GGA-PBEsol predicts that a nickel disilicide(110) slab (space group Fm-3m, #225) (d_slab = 3.8 Å) has a surface energy per unit area of 1.5 J/m².
GGA-PBE gives a monoclinic indium germanate(110) slab (d_slab = 10.6 Å) a surface energy per unit area of 0.7 J/m².
rigid-ion Morse (force field) gives a lithium scandate(001) slab (space group P41212, #92) (d_slab = 4.9 Å) a surface energy per unit area of 1.3 J/m².
r²SCAN predicts that a copper germanium selenide(010) slab (space group Cc, #9) (d_slab = 5.9 Å) (remark: doubtful: it includes the strain energy of another functional's geometry) has a surface energy per unit area of 0.4 J/m².
PBE+D3 predicts that a cubic lutetium dihydride(111) slab (d_slab = 11.6 Å) (remark: doubtful: it includes the strain energy of another functional's geometry) has a surface energy per unit area of 1.2 J/m².
Experimentally, SiO2 (phase not stated) has a mean surface energy of 0.287 J/m² (surface free energy in vacuo). GGA-PBE gives a silica(010) slab (space group Cc, #9) (d_slab = 13.2 Å) a surface energy per unit area of 1.7 J/m².
revPBE+D3(BJ) gives an ordered Mg0.5Zn0.5O(11-20) slab (space group P-6m2, #187) (d_slab = 8.8 Å) (remark: doubtful: it includes the strain energy of another functional's geometry) a surface energy per unit area of 1.5 J/m².
GGA-PBEsol gives a chalcopyrite zinc tin arsenide(110) slab (d_slab = 10.3 Å) a surface energy per unit area of 0.7 J/m².
WC predicts that an ordered W0.4Mo0.6(100) slab (space group C2/m, #12) (d_slab = 6.5 Å) (remark: doubtful: it includes the strain energy of another functional's geometry) has a surface energy per unit area of 3.5 J/m².
vdW-DF-cx predicts that the (010) surface of PdAuSn8 (space group C222) (5.8 Å film) (remark: doubtful: it includes the strain energy of another functional's geometry) has a surface energy per unit area of 0.6 J/m².
GGA-PBE gives the (11-20) surface of Cd2SSe (space group P3m1) (4.3 Å film) a surface energy per unit area of 0.2 J/m².
GGA-PBE predicts that an O1 S1 Ti2(010) slab (space group Imm2, #44) (d_slab = 12.2 Å) (remark: doubtful: it includes the strain energy of another functional's geometry) has a surface energy per unit area of 1.0 J/m².
GGA-PBE predicts that a ferrous chloride(100) slab (space group P42/mnm, #136) (d_slab = 11.9 Å) (remark: not the ground state) has a surface energy per unit area of 0.0 J/m².
PET-OMAD-S (machine-learned potential) gives an Ag2 Cu1 In1(11-20) slab (space group P3m1, #156) (d_slab = 6.0 Å) a surface energy per unit area of 0.8 J/m².
LDA gives a Hg2 Se1 Te2 Zn1(100) slab (space group I-4m2, #119) (d_slab = 9.0 Å) (remark: doubtful: it includes the strain energy of another functional's geometry) a surface energy per unit area of 0.3 J/m².
r²SCAN predicts that a Fe1 Mo1 Si2(001) slab (space group P21, #4) (d_slab = 9.4 Å) (remark: doubtful: it includes the strain energy of another functional's geometry) has a surface energy per unit area of 2.3 J/m².